First-principles data

## AgMg3S4 (Pm-3m)
r2SCAN results
CIELAB lightness L*: 34
CIELAB a*: 2
b*: 1
C*$_{ab}$: 2

## Pt$_2$Ti$_2$Sr (#139)
r2SCAN results
CIELAB lightness L*: 74
CIELAB a*: 1
b*: 5
C*$_{ab}$: 5

## Zr$_3$C$_2$O (#12)
r2SCAN results
CIELAB lightness L*: 68
CIELAB a*: 11
b*: 23
C*$_{ab}$: 26

## MgIn6Ga (P4/mmm)
r2SCAN results
CIELAB lightness L*: 96
CIELAB a*: 0.00
b*: 0.00
C*$_{ab}$: 0.00

## GaRhSc (#189)
r2SCAN results
CIELAB lightness L*: 74
CIELAB a*: -4
b*: -6
C*$_{ab}$: 8

## Ti$_2$NaO$_4$ (#62)
r2SCAN+U results
CIELAB lightness L*: 41
CIELAB a*: 0.00
b*: -6
C*$_{ab}$: 6

## A15 Cr$_3$Si
r2SCAN results
CIELAB lightness L*: 83
CIELAB a*: 0.00
b*: 0.00
C*$_{ab}$: 0.00

## Zr2TiIr3 (Immm)
r2SCAN results
CIELAB lightness L*: 77
CIELAB a*: -1
b*: -1
C*$_{ab}$: 1